Calculated properties

Si substituting for Ru at the Σ5 (310)[001] symmetric tilt grain boundary in CsCl-type RuAl, substituting for Ru 0.6 Å from the boundary plane, one solute atom per 0.84 nm² by DFT (r2SCAN) (remark: not checked against measurements) => solute binding energy relative to a substitutional site in bulk RuAl, negative if bound 0.08 eV